1. H1 Li1 S1 in Pmc21, -1% uniaxial deformation along [010]: GGA-PBEsol wavenumber of the lowest-lying optical phonon at the Brillouin zone centre (negative if imaginary) 40.70 cm⁻¹, orientationally averaged electronic relative permittivity εr,∞ 3.302, static refractive index n(0) averaged over directions 1.817